## Ti5Ge2Bi in I4/mcm
r2SCAN meta-GGA results
free-carrier plasma frequency: 2.31 eV
√⟨v_F²⟩: 1.92 ×10⁵ m/s
resistivity–mean free path product (ρλ): 19.1 ×10⁻¹⁶ Ω m²
plasma frequency along the direction where it is lowest: 2.29 eV
ω_p,max: 2.36 eV
ρ × λ (best axis): 18.1 ×10⁻¹⁶ Ω m²

## LaRhIrSnP in No. 129
r2SCAN meta-GGA results
free-carrier plasma frequency: 3.69 eV
√⟨v_F²⟩: 5.36 ×10⁵ m/s
resistivity–mean free path product (ρλ): 20.3 ×10⁻¹⁶ Ω m²
plasma frequency along the direction where it is lowest: 2.93 eV
ω_p,max: 4.02 eV
ρ × λ (best axis): 17.0 ×10⁻¹⁶ Ω m²

## AuRhTe4 in No. 10
r2SCAN+rVV10 results
free-carrier plasma frequency: 2.11 eV
√⟨v_F²⟩: 4.44 ×10⁵ m/s
resistivity–mean free path product (ρλ): 51.2 ×10⁻¹⁶ Ω m²
plasma frequency along the direction where it is lowest: 1.33 eV
ω_p,max: 2.52 eV
ρ × λ (best axis): 37.7 ×10⁻¹⁶ Ω m²

## Fr3MnH6 in No. 225
r2SCAN meta-GGA results
free-carrier plasma frequency: 1.86 eV
√⟨v_F²⟩: 3.68 ×10⁵ m/s
resistivity–mean free path product (ρλ): 54.4 ×10⁻¹⁶ Ω m²
spin polarization P of the electric current: 99 %

## Na2U2HfS6 in C2/m
r2SCAN meta-GGA results
free-carrier plasma frequency: 0.38 eV
√⟨v_F²⟩: 1.79 ×10⁵ m/s
resistivity–mean free path product (ρλ): 716 ×10⁻¹⁶ Ω m²
plasma frequency along the direction where it is lowest: 0.16 eV
ω_p,max: 0.47 eV
ρ × λ (best axis): 472 ×10⁻¹⁶ Ω m²

## YbTcRhSi2 in No. 119
r2SCAN meta-GGA results
free-carrier plasma frequency: 2.08 eV
√⟨v_F²⟩: 1.57 ×10⁵ m/s
resistivity–mean free path product (ρλ): 24.1 ×10⁻¹⁶ Ω m²
plasma frequency along the direction where it is lowest: 1.47 eV
ω_p,max: 2.33 eV
ρ × λ (best axis): 19.8 ×10⁻¹⁶ Ω m²

## Zr2Nb4Ge3C3 in No. 15
r2SCAN meta-GGA results
free-carrier plasma frequency: 3.74 eV
√⟨v_F²⟩: 4.05 ×10⁵ m/s
resistivity–mean free path product (ρλ): 16.3 ×10⁻¹⁶ Ω m²
plasma frequency along the direction where it is lowest: 2.53 eV
ω_p,max: 4.29 eV
ρ × λ (best axis): 12.7 ×10⁻¹⁶ Ω m²

## Sc4MgGa5 in No. 123
r2SCAN meta-GGA results
free-carrier plasma frequency: 3.91 eV
√⟨v_F²⟩: 4.68 ×10⁵ m/s
resistivity–mean free path product (ρλ): 16.9 ×10⁻¹⁶ Ω m²
plasma frequency along the direction where it is lowest: 2.95 eV
ω_p,max: 4.31 eV
ρ × λ (best axis): 14.1 ×10⁻¹⁶ Ω m²

## BaAg2Ga3 in No. 63
r2SCAN meta-GGA results
free-carrier plasma frequency: 2.97 eV
√⟨v_F²⟩: 5.29 ×10⁵ m/s
resistivity–mean free path product (ρλ): 31.1 ×10⁻¹⁶ Ω m²
plasma frequency along the direction where it is lowest: 1.98 eV
ω_p,max: 3.39 eV
ρ × λ (best axis): 24.9 ×10⁻¹⁶ Ω m²

## NiCuZn6 in No. 139
r2SCAN meta-GGA results
free-carrier plasma frequency: 7.64 eV
√⟨v_F²⟩: 11.6 ×10⁵ m/s
resistivity–mean free path product (ρλ): 10.0 ×10⁻¹⁶ Ω m²
plasma frequency along the direction where it is lowest: 6.48 eV
ω_p,max: 8.16 eV
ρ × λ (best axis): 8.70 ×10⁻¹⁶ Ω m²

## Ta2PtSe4S2 in C2/m
r2SCAN+rVV10 results
free-carrier plasma frequency: 2.31 eV
√⟨v_F²⟩: 5.79 ×10⁵ m/s
resistivity–mean free path product (ρλ): 55.6 ×10⁻¹⁶ Ω m²
plasma frequency along the direction where it is lowest: 0.32 eV
ω_p,max: 3.87 eV
ρ × λ (best axis): 20.3 ×10⁻¹⁶ Ω m²

## ZrTi2Ga4 in I4/mmm
r2SCAN meta-GGA results
free-carrier plasma frequency: 3.89 eV
√⟨v_F²⟩: 3.96 ×10⁵ m/s
resistivity–mean free path product (ρλ): 13.5 ×10⁻¹⁶ Ω m²
plasma frequency along the direction where it is lowest: 3.22 eV
ω_p,max: 4.96 eV
ρ × λ (best axis): 8.88 ×10⁻¹⁶ Ω m²

## La2GaSi3 in No. 44
r2SCAN meta-GGA results
free-carrier plasma frequency: 4.22 eV
√⟨v_F²⟩: 6.49 ×10⁵ m/s
resistivity–mean free path product (ρλ): 18.8 ×10⁻¹⁶ Ω m²
plasma frequency along the direction where it is lowest: 3.78 eV
ω_p,max: 4.89 eV
ρ × λ (best axis): 14.7 ×10⁻¹⁶ Ω m²

## Ti13Bi3 in Amm2
r2SCAN meta-GGA results
free-carrier plasma frequency: 1.47 eV
√⟨v_F²⟩: 1.68 ×10⁵ m/s
resistivity–mean free path product (ρλ): 42.0 ×10⁻¹⁶ Ω m²
plasma frequency along the direction where it is lowest: 1.31 eV
ω_p,max: 1.68 eV
ρ × λ (best axis): 32.9 ×10⁻¹⁶ Ω m²

## TiBi2 in No. 70
r2SCAN meta-GGA results
free-carrier plasma frequency: 2.19 eV
√⟨v_F²⟩: 3.33 ×10⁵ m/s
resistivity–mean free path product (ρλ): 36.8 ×10⁻¹⁶ Ω m²
plasma frequency along the direction where it is lowest: 2.11 eV
ω_p,max: 2.27 eV
ρ × λ (best axis): 34.6 ×10⁻¹⁶ Ω m²

## Rh2Se3 in No. 167
r2SCAN meta-GGA results
free-carrier plasma frequency: 0.40 eV
√⟨v_F²⟩: 1.76 ×10⁵ m/s
resistivity–mean free path product (ρλ): 581 ×10⁻¹⁶ Ω m²
plasma frequency along the direction where it is lowest: 0.40 eV
ω_p,max: 0.41 eV
ρ × λ (best axis): 577 ×10⁻¹⁶ Ω m²

## PdCuZn in I4mm
r2SCAN meta-GGA results
free-carrier plasma frequency: 7.14 eV
√⟨v_F²⟩: 8.34 ×10⁵ m/s
resistivity–mean free path product (ρλ): 8.94 ×10⁻¹⁶ Ω m²
plasma frequency along the direction where it is lowest: 6.74 eV
ω_p,max: 7.89 eV
ρ × λ (best axis): 8.66 ×10⁻¹⁶ Ω m²

## Ag3ZnGa3 in No. 176
r2SCAN meta-GGA results
free-carrier plasma frequency: 5.61 eV
√⟨v_F²⟩: 8.25 ×10⁵ m/s
resistivity–mean free path product (ρλ): 13.9 ×10⁻¹⁶ Ω m²
plasma frequency along the direction where it is lowest: 4.92 eV
ω_p,max: 6.78 eV
ρ × λ (best axis): 10.0 ×10⁻¹⁶ Ω m²

## CrRhO4 in No. 109
r2SCAN+U results
free-carrier plasma frequency: 2.02 eV
√⟨v_F²⟩: 3.19 ×10⁵ m/s
resistivity–mean free path product (ρλ): 39.6 ×10⁻¹⁶ Ω m²
plasma frequency along the direction where it is lowest: 1.94 eV
ω_p,max: 2.05 eV
ρ × λ (best axis): 39.1 ×10⁻¹⁶ Ω m²

## Pd4Cu5Al in No. 2
r2SCAN meta-GGA results
free-carrier plasma frequency: 5.92 eV
√⟨v_F²⟩: 8.20 ×10⁵ m/s
resistivity–mean free path product (ρλ): 11.9 ×10⁻¹⁶ Ω m²
plasma frequency along the direction where it is lowest: 5.18 eV
ω_p,max: 6.91 eV
ρ × λ (best axis): 8.95 ×10⁻¹⁶ Ω m²

## Mg6Zn5Al in No. 65
r2SCAN meta-GGA results
free-carrier plasma frequency: 7.82 eV
√⟨v_F²⟩: 11.9 ×10⁵ m/s
resistivity–mean free path product (ρλ): 10.1 ×10⁻¹⁶ Ω m²
plasma frequency along the direction where it is lowest: 7.49 eV
ω_p,max: 8.02 eV
ρ × λ (best axis): 9.71 ×10⁻¹⁶ Ω m²

## Y3Mg3C in No. 227
r2SCAN meta-GGA results
free-carrier plasma frequency: 1.85 eV
√⟨v_F²⟩: 1.83 ×10⁵ m/s
resistivity–mean free path product (ρλ): 29.0 ×10⁻¹⁶ Ω m²

## Fe7Ni5P4 in No. 1
r2SCAN meta-GGA results
free-carrier plasma frequency: 2.25 eV
√⟨v_F²⟩: 2.01 ×10⁵ m/s
resistivity–mean free path product (ρλ): 24.7 ×10⁻¹⁶ Ω m²
plasma frequency along the direction where it is lowest: 1.86 eV
ω_p,max: 2.76 eV
ρ × λ (best axis): 18.4 ×10⁻¹⁶ Ω m²

## Ba2Al3Si in No. 25
r2SCAN meta-GGA results
free-carrier plasma frequency: 2.46 eV
√⟨v_F²⟩: 3.63 ×10⁵ m/s
resistivity–mean free path product (ρλ): 30.5 ×10⁻¹⁶ Ω m²
plasma frequency along the direction where it is lowest: 2.13 eV
ω_p,max: 2.64 eV
ρ × λ (best axis): 26.4 ×10⁻¹⁶ Ω m²

## Mg2IrAl3 in No. 194
r2SCAN meta-GGA results
free-carrier plasma frequency: 4.55 eV
√⟨v_F²⟩: 5.69 ×10⁵ m/s
resistivity–mean free path product (ρλ): 14.8 ×10⁻¹⁶ Ω m²
plasma frequency along the direction where it is lowest: 4.11 eV
ω_p,max: 5.33 eV
ρ × λ (best axis): 11.2 ×10⁻¹⁶ Ω m²

## Hf2Cr4Zn3C3 in No. 15
r2SCAN meta-GGA results
free-carrier plasma frequency: 1.38 eV
√⟨v_F²⟩: 1.44 ×10⁵ m/s
resistivity–mean free path product (ρλ): 42.3 ×10⁻¹⁶ Ω m²
plasma frequency along the direction where it is lowest: 1.31 eV
ω_p,max: 1.50 eV
ρ × λ (best axis): 38.6 ×10⁻¹⁶ Ω m²

## NiPS in No. 29
r2SCAN meta-GGA results
free-carrier plasma frequency: 1.40 eV
√⟨v_F²⟩: 1.93 ×10⁵ m/s
resistivity–mean free path product (ρλ): 54.1 ×10⁻¹⁶ Ω m²
plasma frequency along the direction where it is lowest: 1.35 eV
ω_p,max: 1.49 eV
ρ × λ (best axis): 50.7 ×10⁻¹⁶ Ω m²

## LaIrGe in P63/mmc
r2SCAN meta-GGA results
free-carrier plasma frequency: 4.05 eV
√⟨v_F²⟩: 4.44 ×10⁵ m/s
resistivity–mean free path product (ρλ): 14.9 ×10⁻¹⁶ Ω m²
plasma frequency along the direction where it is lowest: 3.36 eV
ω_p,max: 4.36 eV
ρ × λ (best axis): 14.2 ×10⁻¹⁶ Ω m²

## Ca2Ir2In3Ga in No. 8
r2SCAN meta-GGA results
free-carrier plasma frequency: 4.34 eV
√⟨v_F²⟩: 5.71 ×10⁵ m/s
resistivity–mean free path product (ρλ): 15.7 ×10⁻¹⁶ Ω m²
plasma frequency along the direction where it is lowest: 2.87 eV
ω_p,max: 5.05 eV
ρ × λ (best axis): 11.2 ×10⁻¹⁶ Ω m²

## Zr2Ru in No. 139
r2SCAN meta-GGA results
free-carrier plasma frequency: 4.54 eV
√⟨v_F²⟩: 4.02 ×10⁵ m/s
resistivity–mean free path product (ρλ): 10.4 ×10⁻¹⁶ Ω m²
plasma frequency along the direction where it is lowest: 3.11 eV
ω_p,max: 5.11 eV
ρ × λ (best axis): 8.34 ×10⁻¹⁶ Ω m²

## CaLa2Ga3 in No. 123
r2SCAN meta-GGA results
free-carrier plasma frequency: 3.82 eV
√⟨v_F²⟩: 4.23 ×10⁵ m/s
resistivity–mean free path product (ρλ): 17.6 ×10⁻¹⁶ Ω m²
plasma frequency along the direction where it is lowest: 3.73 eV
ω_p,max: 3.86 eV
ρ × λ (best axis): 17.2 ×10⁻¹⁶ Ω m²

## Sc8Ga2Sn in No. 12
r2SCAN meta-GGA results
free-carrier plasma frequency: 1.77 eV
√⟨v_F²⟩: 1.73 ×10⁵ m/s
resistivity–mean free path product (ρλ): 29.6 ×10⁻¹⁶ Ω m²
plasma frequency along the direction where it is lowest: 1.55 eV
ω_p,max: 2.07 eV
ρ × λ (best axis): 21.8 ×10⁻¹⁶ Ω m²